Simulation summary

MgZnGa2Al2O8 (space group Imm2), -1% biaxial strain in the (001) plane; SevenNet-l3i5 (machine-learned potential); volume: 10.2 Å3/atom
Sc4TeSe5 (space group C2), +2.4% uniaxial strain along [100]; PET-OMat-S (machine-learned potential); energy relative to the unstrained structure: 2.682 meV atom⁻¹; longitudinal stress in uniaxial tension (+) or compression (−): 1.463 GPa
C16H6S6 (space group C2/c), at 1 GPa; rVV10; reciprocal of the direction-averaged inverse hole effective mass: 1.119 m₀
Hf3Zr3PtSb2 (space group P-62m); PET-OMat-S (machine-learned potential); volume: 21.8 Å3/atom
BaNiPdP₄ (space group I4̄m2), -0.5% uniaxial strain along [100]; SevenNet-l3i5 (machine-learned potential); energy relative to the unstrained structure: 0.141 meV atom⁻¹; longitudinal stress in uniaxial tension (+) or compression (−): -0.481 GPa
Zr8SiC3 (space group R-3m), on the lattice of Ti8SiC3; r²SCAN; electronic density of states near the Fermi level (within about 0.4 eV): 0.508 states/eV per atom
AgSc₂AlO₅ (space group P3m1); HSE06; absorption edge at α = 10 μm⁻¹: 2.683 eV; optical reflectivity at a wavelength of 589 nm: 15.23 %; refractive index at a wavelength of 589 nm: 2.279; extinction coefficient k at 589 nm: 0.053; refractive index at a wavelength of 193 nm: 2.551; extinction coefficient k at 193 nm: 0.457
Mn2Pd2Ni3 (space group C2/m); PET-OMat-S (machine-learned potential); volume: 13.0 Å3/atom
monoclinic Ba₂BiTaO₆, +1.5% biaxial strain in the (010) plane; MACE-MPA-0 (machine-learned potential); energy relative to the unstrained structure: 4.994 meV atom⁻¹; mean in-plane stress (negative in compression): 3.198 GPa
CrTa2CN2 (space group I4/mmm); HSE06 (remark: doubtful); formation energy: -0.71 eV per atom
Mn₃FeSn₂F₁₂ (space group C2); PBEsol+DMFT; highest long-lived on-site d-electron moment in the paramagnetic (PM) phase: 4.915 Bohr magnetons; largest instantaneous d-shell magnetic moment: 4.924 Bohr magnetons
elemental chlorine (Cl) (space group Cmce); r²SCAN+D3(BJ); theoretical band gap E_g: 2.72 eV